Formula & Space group & Functional & L* value & a* (CIELAB colour) & b* (CIELAB color) & C*ab \\
\hline
Ta6W5Rh & Immm & r2SCAN & 80 & 1 & 5 & 5 \\
La4AuIn3 & P4/mmm & r2SCAN & 83 & -1 & 4 & 4 \\